DFT results

Task: estimate the rev-vdW-DF2 result for the reaction Ir(C2H4)2(acac)* → Ir(C2H4)(acac)* + C2H4* on Ir(211) precovered with 7.7 CO per nm² (1.82 nm² cell, acac: acetylacetonate) (remark: this method missed its lab check on clean surfaces' barriers; DFT didn't follow the whole path; the clean surface's value is doubtful; it binds differently on the clean surface).
Answer: energy of the transition state less that on the clean surface, both relative to the gas 3.27 eV

Q: What does RPBE//rev-vdW-DF2 give for *CH3CH2I → *CH3CHI + *H on Ru(0001) predosed with iodine to 4.9 atoms nm⁻² (slab cell with a surface area of 1.02 nm²) (remark: the clean surface's value is doubtful)?
A: The energy of the transition state less that on the clean surface, both relative to the gas is 1.97 eV.

Q: What does RPBE//rev-vdW-DF2 give for the reaction Mo(CH2CHCH2)Cp(CO)2* + O* → Mo(CH2CHCH2)Cp(CO)* + CO2* on Mo(110) precovered with 4.6 O per nm² (slab cell with a surface area of 1.75 nm²) (remark: the barrier may be too high, as the path starts above the reactants' lowest state; the clean surface's cell may differ in width)?
A: The energy of the transition state less that on the clean surface, both relative to the gas is 1.55 eV.

Task: estimate the RPBE//rev-vdW-DF2 result for H2O* → OH* + H* on acac-precovered Rh(211) (1.7 acac/nm²) (1.78 nm² cell, acac: acetylacetonate) (remark: the clean surface's cell may differ in width).
Answer: energy of the transition state less that on the clean surface, both relative to the gas 0.05 eV